DFT results

formula	system	functional	remark	Si 2p3/2 core ionization energy (relative to the vacuum level of the surface with no adsorbate, calibrated using one experimental peak) [eV]	Si 2p3/2 chemical shift referenced to the substrate's own Si 2p3/2 line [eV]
OH/H-terminated Si(100)-(2×1) (one of each per dimer, all OH on the same side of the dimer row)	surface Si atom (bonded to O and 2 Si, and to O of the adsorbate; 1.4 Å below the adsorbate-free surface's top heavy atom) beside reacted acetylacetone (enol) (inserted into a surface Si-Si bond), coverage 0.85 per nm²	PBEsol ΔSCF on r2SCAN+rVV10 geometries	other products may be lower	105.33	1.62
α-cristobalite SiO2(101) with 4.9 single silanols per nm²	Si atom (in C3H8Si; bonded to 3 C, and to O of the surface) of the adsorbed product of the step O-SiMe3* + H → O-SiMe2(CH2)* + H2 (earlier: SiMe3(NMe2) binds at O-H and loses NMe2 as HNMe2), coverage 0.61 per nm²	PBEsol ΔSCF on r2SCAN+rVV10 geometries	its lab check passed, but had no case like this; the product may have lower forms	106.61	-1.79